Computed values

DFT-PBEsol gives B2 WMo (Pm-3m) (started as P4/mmm) an enthalpy of formation of 0.0 eV/atom.
PET-OMat-S (machine-learned potential) gives Ta2Nb3MoC6 (P3m1) an enthalpy of formation of -0.5 eV/atom.
DFT-PBE predicts that trigonal TiSi5C5Sn (P3m1) (remark: doubtful: it includes the strain energy of another functional's geometry) has an enthalpy of formation of 0.0 eV/atom.
MACE-MPA-0 (machine-learned potential) predicts that PdCo3Ge2Si2 (Pm) has an enthalpy of formation of -0.4 eV/atom.
PBE+U predicts that Ba3SrMn2O6 (Cc) has an enthalpy of formation of -2.6 eV/atom.
DFT-PBEsol predicts that hexagonal Ca3Ag3P2Bi (P-6) has an enthalpy of formation of -0.7 eV/atom.
DFT-r2SCAN predicts that Bi4O4TeSe (Cmmm) has an enthalpy of formation of -1.0 eV/atom.
DFT-PBEsol predicts that In2AlP3 (I-4m2) has an enthalpy of formation of -0.3 eV/atom.
PET-OMat-S+D3(BJ) (machine-learned potential) gives monoclinic InGaAlN3 (Cm) an enthalpy of formation of -0.7 eV/atom.
PBE+D3(BJ) gives monoclinic Mo3ReS5Se3 (Pm) an enthalpy of formation of -0.7 eV/atom.
WC gives monoclinic ZrVSi2 (P2_1/m) an enthalpy of formation of -0.6 eV/atom.
DFT (LDA) gives trigonal CaH12O6Cl2 (P321) (remark: doubtful: it includes the strain energy of another functional's geometry) an enthalpy of formation of -1.5 eV/atom. Experimentally, it has a formation enthalpy of -2609 kJ/mol, or -1.288 eV/atom (298 K).
DFT-PBEsol gives trigonal YScMn2O6 (P-3m1) an enthalpy of formation of -2.7 eV/atom.
PBEsol+D3(BJ)-ATM gives YAlO3 (R-3c) an enthalpy of formation of -3.5 eV/atom. In experiments on YAlO3 (perovskite, Pnma), the formation enthalpy is -1813.4 kJ/mol (298 K).
SevenNet-0 (machine-learned potential) predicts that trigonal AlBNP (P3m1) has an enthalpy of formation of -0.7 eV/atom.
MACE-MPA-0 (machine-learned potential) predicts that tetragonal TiCo2PdSi8 (P4/mmm) has an enthalpy of formation of -0.3 eV/atom.
revPBE predicts that tetragonal KLaHf2O6 (P4/mmm) has an enthalpy of formation of -3.1 eV/atom.
DFT-PBE predicts that monoclinic Hg2MgZn3Se6 (Cc) (remark: doubtful: it includes the strain energy of another functional's geometry) has an enthalpy of formation of -0.6 eV/atom.
PET-OMAD-S (machine-learned potential) gives tetragonal Al2InN3 (I4/mmm) an enthalpy of formation of -0.7 eV/atom.
DFT (LDA) gives tetragonal Li2PdH4 (I4/mmm) (remark: doubtful: it includes the strain energy of another functional's geometry) an enthalpy of formation of -0.4 eV/atom.
rSCAN gives orthorhombic Fe3Pt2Ni7 (Pmmm) (remark: doubtful: it includes the strain energy of another functional's geometry) an enthalpy of formation of -0.2 eV/atom.
DFT-r2SCAN gives orthorhombic Ti2WVSi4 (Pmmm) an enthalpy of formation of -0.3 eV/atom.
DFT-PBEsol predicts that tetragonal ScTaO4 (P-4m2) has an enthalpy of formation of -3.1 eV/atom.
BLYP gives tetragonal LaYAl2O6 (P4/mmm) (remark: doubtful: it includes the strain energy of another functional's geometry) an enthalpy of formation of -3.3 eV/atom.
DFT-PBEsol gives orthorhombic Mg6GaSb (Pmm2) an enthalpy of formation of -0.1 eV/atom.
DFT-PBE predicts that tetragonal Zn4HfSiO8 (I-4) (remark: doubtful: it includes the strain energy of another functional's geometry) has an enthalpy of formation of -2.0 eV/atom.
PBE+D3 gives hexagonal RbC8 (P6/mmm) an enthalpy of formation of -0.1 eV/atom. Experimentally, RbC8 (Fddd) has a formation enthalpy of -0.0559 eV/atom (298 K).
DFT-PBE gives rhombohedral Cd5SSe4 (R3m) (remark: doubtful: it includes the strain energy of another functional's geometry) an enthalpy of formation of -0.6 eV/atom.
DFT-PBE gives orthorhombic TaNb7N8 (Fmm2) (remark: doubtful: it includes the strain energy of another functional's geometry) an enthalpy of formation of -1.2 eV/atom.
MACE-MPA-0 (machine-learned potential) predicts that rhombohedral AgBiNCl (R3m) (remark: doubtful: it includes the strain energy of another functional's geometry) has an enthalpy of formation of 0.1 eV/atom.
PBE+D3 predicts that orthorhombic MgZn2O3 (Imm2) has an enthalpy of formation of -1.8 eV/atom.
WC gives monoclinic HfZr2TiO8 (C2/m) (remark: doubtful: it includes the strain energy of another functional's geometry) an enthalpy of formation of -3.4 eV/atom.